amorphous Si₃N₄ with surface densities of 4.3 NH₂ and 4.3 NH per nm², RuO4 adsorbed on a full inhibitor layer of octylphosphonic acid (bound by OctPO3H2 + NH2* → PC8H18O3* + NH3; 4.3 per nm²), less one molecule per cell,, at a gas pressure of 10 Pa, in a 1.16 nm² simulation cell
functional: transition-state theory on optB88-vdW//r2SCAN+rVV10
remark: not checked against measurements; one patch of a glass that a learned potential made; the reference layer relaxed to a lower form; the slab has a lower form; with estimated vibrations
log₁₀ of the equilibrium fractional surface coverage of the undissociated molecule at 250 °C, reactions excluded: -7.8

bare Ge(100), with buckled dimers (p(2×2)), SiHCl3 adsorbed, 1.28 nm² cell, gas at 10 Pa
functional: transition-state theory on r2SCAN+rVV10
log₁₀ of the equilibrium fractional surface coverage of the undissociated molecule at 250 °C, reactions excluded: -8.1

bare ruthenium(0001), (2,4-dimethylpentadienyl)(ethylcyclopentadienyl)ruthenium adsorbed on a full inhibitor layer of acetylacetone (enol) (bound by Hacac → C5H7O2* + ½ H2; 2.5 per nm²), at a gas pressure of 10 Pa, in a 1.57 nm² simulation cell
functional: transition-state theory on optB88-vdW//r2SCAN+rVV10
remark: not checked against measurements; with estimated vibrations
log₁₀ of the equilibrium fractional surface coverage of the undissociated molecule at 250 °C, reactions excluded: -4.6

bare molybdenum(110), bis(cyclopentadienyl)dihydridomolybdenum adsorbed on a full inhibitor layer of aniline (bound by aniline → C6H6N* + ½ H2; 2.6 per nm²), at a gas pressure of 10 Pa, in a 1.54 nm² simulation cell
functional: transition-state theory on r2SCAN+rVV10
remark: not checked against measurements; with estimated vibrations
log₁₀ of the equilibrium fractional surface coverage of the undissociated molecule at 250 °C, reactions excluded: -6.5

amorphous HfO₂ with 6.7 OH per 100 Å² of surface, tetrakis(dimethylamido)hafnium adsorbed on a full inhibitor layer of butylphosphonic acid (bound by BuPO3H2 + OH* → PC4H10O3* + H2O; 3.3 per nm²), less one molecule per cell,, at a gas pressure of 10 Pa, in a 1.19 nm² simulation cell
functional: transition-state theory on ωB97M-V//r2SCAN+rVV10
remark: not checked against measurements; one patch of a glass that a learned potential made; with estimated vibrations
log₁₀ of the equilibrium fractional surface coverage of the undissociated molecule at 250 °C, reactions excluded: -4.7

amorphous SiO₂ with 4.1 OH per 100 Å² of surface, tetraisopropoxohafnium adsorbed on a full inhibitor layer of acetic acid (bound by AcOH + OH* → C2H3O2* + H2O; 3.4 per nm²), at a gas pressure of 10 Pa, in a 1.45 nm² simulation cell
functional: transition-state theory on r2SCAN+rVV10
remark: not checked against measurements; one patch of a glass that a learned potential made; the slab has a lower form; with estimated vibrations
log₁₀ of the equilibrium fractional surface coverage of the undissociated molecule at 250 °C, reactions excluded: -3.8

amorphous Al₂O₃ with 7.2 OH per 100 Å² of surface, MoCl5 adsorbed on a full inhibitor layer of butanoic acid (bound by nPrCOOH + OH* → C4H7O2* + H2O; 4.5 per nm²), at a gas pressure of 10 Pa, in a 1.11 nm² simulation cell
functional: transition-state theory on r2SCAN+rVV10
remark: not checked against measurements; one patch of a glass that a learned potential made; the slab has a lower form; with estimated vibrations
log₁₀ of the equilibrium fractional surface coverage of the undissociated molecule at 400 °C, reactions excluded: -9.3

bare tungsten(110), methoxytrimethylsilane adsorbed, at a gas pressure of 10 Pa, in a 1.13 nm² simulation cell
functional: transition-state theory on optB88-vdW//r2SCAN+rVV10
remark: not checked against measurements
log₁₀ of the equilibrium fractional surface coverage of the undissociated molecule at 250 °C, reactions excluded: -6.0

bare TiN(100), bis(ethylcyclopentadienyl)ruthenium adsorbed on a full inhibitor layer of pyridine (bound by pyridine → C5H4N* + ½ H2; 4.5 per nm²), less one molecule per cell,, 1.78 nm² cell, gas at 10 Pa
functional: transition-state theory on rev-vdW-DF2//r2SCAN+rVV10
remark: not checked against measurements; its electronic state is in doubt; with estimated vibrations
log₁₀ of the equilibrium fractional surface coverage of the undissociated molecule at 250 °C, reactions excluded: -9.7

Si(100)-2×1:Cl, with a single Cl on every dimer atom, BCl3 adsorbed, at a gas pressure of 10 Pa, in a 1.18 nm² simulation cell
functional: transition-state theory on HSE06-D3(BJ)//r2SCAN+rVV10
remark: not checked against measurements
log₁₀ of the equilibrium fractional surface coverage of the undissociated molecule at 250 °C, reactions excluded: -9.2

hydroxylated monoclinic ZrO2(-111), with 4.5 bridging OH per nm², carrying the product of O-H* + RuCp2 → O-Ru(C5H5)* + CpH, H2 adsorbed, at a gas pressure of 10 Pa, in a 1.33 nm² simulation cell
functional: transition-state theory on ωB97M-V//r2SCAN+rVV10
remark: not checked against measurements; the precursor's own reaction is doubtful
log₁₀ of the equilibrium fractional surface coverage of the undissociated molecule at 250 °C, reactions excluded: -8.2